{"compound": "elemental silicon-I", "system": "niobium in an interstitial position (Nb_i), total magnetic moment 2 μB for q = +1 and 1 μB for q = 0", "method": "HSE06 + one-dimensional multiphonon theory", "remark": "the carrier changes its orbital on the way; from an extrapolated curve; other routes probably dominate; such values missed their lab check badly, and real capture can be far faster", "σ_p(T = 450 K) for direct multiphonon capture of a hole at a defect of charge 0 [cm²]": 4.2e-22, "nonradiative hole capture coefficient at room temperature, direct multiphonon emission, for a centre initially in charge state 0 [cm³/s]": 3e-16, "apparent activation energy E_σ for hole capture at charge 0, from the cross-section near 300 K [eV]": 0.19}